Simulation summary

amorphous Al2O3 with 7.2 OH per nm², reaction O-[C6H15Si]* + MoO2Cl2 → O-MoOCl2(O[C6H15Si])* at a full inhibitor layer of butyl(dimethylamino)dimethylsilane (bound by SiMe2(nBu)(NMe2) + H* → SiC6H15* + C2H7N; 2.7 per nm²), less one molecule per cell,, 1.11 nm² cell by rev-vdW-DF2//r2SCAN+rVV10 (remark: not checked against measurements; one patch of a glass that a learned potential made; the reference layer relaxed to a lower form; the slab has a lower form) → E(adsorbed products) − E(separated reactants) -1.02 eV
the reaction CH3NHCCH2* → CH2CNHCH2* + H* on Rh(111) by rev-vdW-DF2 (remark: not checked against measurements) → surface reaction energy ΔE, each adsorbate in its own cell -0.10 eV
CH₃C(O)CHC(CH₂)O* + O* → CH₂C(O)CHC(CH₂)O* + OH* on Mo(111) by RPBE//rev-vdW-DF2 (remark: not checked against measurements) → surface reaction energy ΔE, each adsorbate in its own cell 0.05 eV
surface decomposition of MoO(OH)Br₂* to MoO₂Br₂* + H* on the Si termination of tetragonal-phase MoSi₂(112) by rev-vdW-DF2 (remark: this method puts whole depositions too far uphill; the surface itself rearranges) → surface reaction energy ΔE, each adsorbate in its own cell -0.17 eV
W(110) (clean surface), reaction [C2H5O]* + HfCl4 → Cl* + [C2H5O]HfCl3 at a full inhibitor layer of ethanol (bound by EtOH → C2H5O* + ½ H2; 6.7 per nm²), 1.48 nm² surface unit cell by optB88-vdW//r2SCAN+rVV10 (remark: not checked against measurements) → E(adsorbed products) − E(separated reactants) -1.10 eV
*CH₃C(O)CHCHCHC → *CH₃C(O)CHCCHC + *H over Ru(0001) by optB88-vdW//rev-vdW-DF2 (remark: not checked against measurements) → surface reaction energy ΔE, each adsorbate in its own cell -0.18 eV
*HCN → *CN + *H on the Al/Co-terminated CoAl(110) facet by rev-vdW-DF2 (remark: not checked against measurements) → surface reaction energy ΔE, each adsorbate in its own cell -0.03 eV
amorphous Si3N4 with 4.3 NH2 and 4.3 NH per nm², carrying the product of RuO4 → RuO4* (with new covalent bonds), reaction RuO2(μ-O)2* + H2 → RuHO(OH)(μ-O)2*, 1.16 nm² cell by r2SCAN+rVV10 (remark: not checked against measurements; its edge-sharing tetrahedra may be unusually reactive; one patch of a glass that a learned potential made; the precursor's own reaction is doubtful; the slab has a lower form) → reaction energy from the separated reactants to the adsorbed products, with the surface annealed -0.21 eV